r2SCAN meta-GGA run on ScAsS [Pnma], (102) surface, ending in As over S, from the bulk band edges finished: electron affinity = 5.53 eV
HSE06 hybrid DFT run on BaAl2O4 [P6322], (10-10) surface, ending in Ba2O2 over Al2O, from the bulk band edges finished: electron affinity = 0.23 eV
r2SCAN+rVV10 run on GeSe2 [Fdd2], (010) surface, ending in Se over Se and Ge, from the bulk band edges finished: electron affinity = 4.18 eV
HSE06 hybrid DFT run on (10-10) tysonite LaF3 surface [P-3c1], F termination above LaF, F and F, from the bulk band edges finished: electron affinity = -0.65 eV
HSE06 hybrid DFT run on CaNiCoF6 [P42nm], (001) surface, ending in 2 F over Co, from the bulk band edges finished: electron affinity = 1.62 eV
HSE06 hybrid DFT run on (112) Cu4TiTe4 surface [I-42m], Ti termination above 4 Te, from the bulk band edges finished: electron affinity = 3.01 eV
r2SCAN+rVV10 run on minyulite (KAl2(PO4)2(OH)·4H2O), (010) surface plane, O termination above H, O (out of OH), H (out of OH) and O, from the bulk band edges finished: electron affinity = 1.71 eV
r2SCAN meta-GGA run on (100) cubic double perovskite Ba2ZnWO6 surface, O termination above 2 Ba, from the bulk band edges finished: electron affinity = 0.66 eV
r2SCAN meta-GGA run on (102) Ba4SrSn5O15 surface [P4/mmm], SrO termination above SnO2, from the bulk band edges finished: electron affinity = 3.62 eV
HSE06 hybrid DFT run on (20-1) KNiGa2(PO4)3·2H2O surface [C2/c], O termination above O, O and O, from the bulk band edges finished: electron affinity = 2.72 eV
r2SCAN+rVV10 run on (11-1) AgAlTeS surface [Cc], S termination above Al, from the bulk band edges finished: electron affinity = 3.80 eV
r2SCAN meta-GGA run on (001) K2HgCl4·H2O surface [Pbam], K2Cl2 termination above HgO, from the bulk band edges finished: electron affinity = 3.03 eV
HSE06 hybrid DFT run on (01-12) Sr4RuO6 surface [R-3c], O termination above Sr, from the bulk band edges finished: electron affinity = 2.92 eV
HSE06 hybrid DFT run on InGaN2 [Pmc21], (010) surface, ending in N over Ga, from the bulk band edges finished: electron affinity = 4.89 eV
HSE06 hybrid DFT run on (100) ZnBeSe2 surface [P-4m2], ZnSe termination above BeSe, from the bulk band edges finished: electron affinity = 2.63 eV
r2SCAN+rVV10 run on (310) Sr5TeSe4 surface [I4/m], Sr termination above Sr3TeSe4, from the bulk band edges finished: electron affinity = 2.32 eV